Computed values

orthorhombic Ag₂GeSSe₂(010) slab (Cmc2₁), 7.1 Å film; PET-OMAD-S (machine-learned potential); surface formation energy: 0.2 J m-2
HfTi2Si2 (P4/mbm), (100) surface, 3.4 Å film; DFT (r2SCAN); surface formation energy: 2.6 J m-2
cubic MnCr₂Ti (F4̄3m), vanadium incorporated on the chromium sublattice (next to 4 Cr and 4 Ti), 1 in 16; DFT (r2SCAN); electronic DOS in a window of about ±0.4 eV centered on the Fermi energy: 0.769 states/eV per atom
tetragonal Mo₂W₃Nb (P4/mmm), Mn_{W} defect (next to 8 W), 1 in 12; SOGGA (remark: doubtful: it includes the strain energy of another functional's geometry); substitution energy: 0.8 eV
4H-ZnS (P63mc); DFT (PBEsol); cell length a: 3.786 Å; lattice constant c: 12.40 Å; crystal density: 4.205 g/cm³; average nearest-neighbor distance: 2.320 Å; avg. distance from Zn to its 4 NNs: 2.321 Å [expt.: a = 3.82, c = 12.48 Å (4H); ZnS (wurtzite, P63mc): density 4 g/cm³]
Pb2BaBN3 (P4/mmm); DFT (PBEsol); R(589 nm): 36.55 %; 589 nm refractive index: 3.642; optical constant k at λ = 589 nm: 1.188; 193 nm refractive index: 1.430; optical constant k at λ = 193 nm: 1.411
GaAl2As3 (Pm), neutral Al-on-As antisite (site 6 of 6), 24-atom cell; optB88-vdW; highest spin moment of any atom: 0.000 Bohr magnetons
AuIn2 (Fm-3m), Li substituting for Au, 1 in 8; DFT (PBEsol); substitution energy: 0.6 eV
tetragonal Al₆IrLa (P4/mmm), Zn_{Al} defect (9-fold site), 1 in 24; hybrid DFT (HSE06); substitution energy: 0.7 eV
Sr2CrN3 (P-1); hybrid DFT (HSE06); calculated largest energy gap near the Fermi level: 1.945 eV; calculated gap between the highest occupied and lowest unoccupied levels: 1.945 eV
tetragonal ordered Mg₀.₅Zn₀.₅Se(110) slab (I4̄2d), 6.2 Å film; hybrid DFT (HSE06); surface formation energy: 0.4 J m-2
monoclinic PdTa₂Se₆ (C2/m), Ta_{Pd}[0] defect, 45-atom cell, from the pure elements; r2SCAN+rVV10; ΔEf: 0.7 eV
monoclinic MoLaO₄ (C2/c); DFT (r2SCAN); net magnetization: 0.2 μB/atom
tetragonal Au₂Nb₃ (I4/mmm), Pt_{Au} defect, 1 in 10; DFT (r2SCAN); cell length a: 3.395 Å; lattice constant c: 15.29 Å; average bond length at the dopant site (14 nearest neighbors): 3.022 Å; per-atom volume change ΔV/V0: -0.355 %
monoclinic AlGaBAs₃ (Pm); hybrid DFT (HSE06); calculated Eg: 1.2 eV
Pt₂Fe₃, thin (001)-oriented layer, about 9 Å thick ({100} on the underlying cubic axes); vdW-DF-cx+SOC; net magnetization: 1.9 μB/atom